Simulation summary

With r²SCAN molecular dynamics, we obtain for the recoil ejection of O from the surface of α-quartz SiO2(0001) with 9.7 F per nm² (kick along the outward normal to the O atom, which has 2 O-Si bonds to the surface and lies 1.87 Å below the highest atom, 1.44 nm² cell at 0 K, one trajectory after a recoil of 12.62 eV) a force pulling the O back (at 4.5 fs) of 6.38 eV/Å, a force pulling the O back (at 9.67 fs) of 7.21 eV/Å, a force pulling the O back (at 16.24 fs) of 4.51 eV/Å, a force pulling the O back (at 25.05 fs) of 2.01 eV/Å, a force pulling the O back (at 34.27 fs) of 1.66 eV/Å and a force pulling the O back (at 48.98 fs) of 1.13 eV/Å. Calculations on the recoil ejection of O from the surface of clean m-HfO2(-111) (outermost surface O, 2-fold coordinated to Hf, one run after a 10.97 eV kick straight out along the normal, lateral cell area 1.31 nm², 0 K) with r²SCAN molecular dynamics yield a force pulling the O back (at 56.59 fs) of 0.49 eV/Å and a force pulling the O back (at 69.07 fs) of 0.28 eV/Å. Calculations on the recoil ejection of O from the surface of initially bare TiN(100), then modified (N replaced by 2 O: 1.4 per nm²) (single trajectory, topmost O bonded to 1 surface Ti atom and given 8.362 eV of kinetic energy along the outward normal, 0.71 nm² supercell, T = 0 K) with r²SCAN molecular dynamics yield a force pulling the O back (at 5.7 fs) of 6.31 eV/Å, a force pulling the O back (at 13.02 fs) of 2.97 eV/Å, a force pulling the O back (at 20.68 fs) of 2.00 eV/Å, a force pulling the O back (at 32.07 fs) of 1.16 eV/Å, a force pulling the O back (at 46.01 fs) of 0.55 eV/Å and a force pulling the O back (at 59.14 fs) of 0.42 eV/Å. With r²SCAN molecular dynamics, we obtain for the recoil ejection of O from the surface of monolayer of MoS2, then modified (added O: 0.7 per nm²) (kick along the outward normal to the O atom, which has 1 O-S bond to the surface and is outermost, 1.40 nm² cell at 0 K, one trajectory after a recoil of 4.231 eV) a force pulling the O back (at 8.63 fs) of 5.66 eV/Å, a force pulling the O back (at 27.52 fs) of 0.15 eV/Å, a force pulling the O back (at 48.52 fs) of 0.14 eV/Å and a force pulling the O back (at 72.52 fs) of 0.07 eV/Å.